Simulation summary

Task: estimate the DFT (r2SCAN) result for SrWMnP2 (I-4m2).
Answer: colour CIELAB (L*) 70, colour CIELAB (a*) -2, colour CIELAB (b*) 3 and colour CIELAB (C*) 4

Task: estimate the r2SCAN+rVV10 result for Y5SiSe5 (No. 12).
Answer: colour CIELAB (L*) 55, colour CIELAB (a*) 6, colour CIELAB (b*) -2 and colour CIELAB (C*) 6

Task: estimate the DFT (r2SCAN) result for CaNiGa3Ge (I4mm).
Answer: colour CIELAB (L*) 83, colour CIELAB (a*) -2, colour CIELAB (b*) 2 and colour CIELAB (C*) 3

Q: What does DFT (r2SCAN) give for ZrVAs (No. 139)?
A: The colour CIELAB (L*) is 79, the colour CIELAB (a*) is -1, the colour CIELAB (b*) is 2 and the colour CIELAB (C*) is 2.

Task: estimate the DFT (r2SCAN) result for Pt2Au (P-3m1).
Answer: colour CIELAB (L*) 87, colour CIELAB (a*) 1, colour CIELAB (b*) 4 and colour CIELAB (C*) 4

Q: What does DFT (r2SCAN) give for Sc2Mn3Ru (No. 194)?
A: The colour CIELAB (L*) is 79, the colour CIELAB (a*) is 1, the colour CIELAB (b*) is 4 and the colour CIELAB (C*) is 4.

Q: What does DFT (r2SCAN) give for Cu5Sn (No. 216)?
A: The colour CIELAB (L*) is 84, the colour CIELAB (a*) is 4, the colour CIELAB (b*) is 1 and the colour CIELAB (C*) is 4.

Task: estimate the r2SCAN+rVV10 result for LaNiBi2 (P4/nmm).
Answer: colour CIELAB (L*) 76, colour CIELAB (a*) -2, colour CIELAB (b*) 10 and colour CIELAB (C*) 10

Task: estimate the DFT (r2SCAN) result for Ni2RhZnC (No. 123).
Answer: colour CIELAB (L*) 75, colour CIELAB (a*) 1, colour CIELAB (b*) -1 and colour CIELAB (C*) 2

Q: What does DFT (r2SCAN) give for VMo2 (No. 12)?
A: The colour CIELAB (L*) is 81, the colour CIELAB (a*) is -2, the colour CIELAB (b*) is 1 and the colour CIELAB (C*) is 2.

Task: estimate the DFT (r2SCAN) result for Au4ZnSn (No. 10).
Answer: colour CIELAB (L*) 88, colour CIELAB (a*) 1, colour CIELAB (b*) 4 and colour CIELAB (C*) 4

Task: estimate the DFT (r2SCAN) result for Nb3C2 (No. 164).
Answer: colour CIELAB (L*) 80, colour CIELAB (a*) -1, colour CIELAB (b*) 5 and colour CIELAB (C*) 5